DFT results

| Crystal | Symmetry | Functional | Result |
|---|---|---|---|
| ScPdAs | No. 216 | HSE06 | formation energy per atom -1.3 eV atom⁻¹ |
| MgZn<sub>2</sub>WAs<sub>4</sub> | No. 121 | PBEsol | atomic volume 23 Å³ per atom |